Computed values

Crystal & System & Functional & Remark & Result \\
\hline
low-density non-crystalline InGaZnO₄ (mass density 5.24 g/cm³) & O vacancy (charge +1; the missing O was bonded to 2 In and 2 Zn; nearest metals In at 2.2 Å, Zn at 2.4 Å, In at 2.5 Å, Zn at 2.6 Å and Ga at 3.7 Å) & r2SCAN & not checked against measurements; a learned potential made the glass; this form is never the stable one in HSE06 & standard deviation of the whole ESR pattern from In, Ga and H hyperfine splittings 306.3 mT; standard deviation of the whole ESR pattern from In, Ga and H hyperfine splittings (without the nucleus that adds most) 186.0 mT; participation ratio of the spin (as a share of a cell of about 170 atoms) 0.054 \\
amorphous ternary oxide containing indium and gallium in a mole ratio of 1 to 2 & O vacancy (charge +1; the missing O was bonded to 1 In and 2 Ga; nearest metals In at 1.9 Å, Ga at 1.9 Å, Ga at 2.3 Å, Ga at 3.1 Å and Ga at 3.7 Å) & HSE06 on r²SCAN geometries & not checked against measurements; a learned potential made the glass; this form is never the stable one in HSE06 & standard deviation of the whole ESR pattern from In, Ga and H hyperfine splittings 246.0 mT; standard deviation of the whole ESR pattern from In, Ga and H hyperfine splittings (without the nucleus that adds most) 37.2 mT; participation ratio of the spin (as a share of a cell of about 180 atoms) 0.045 \\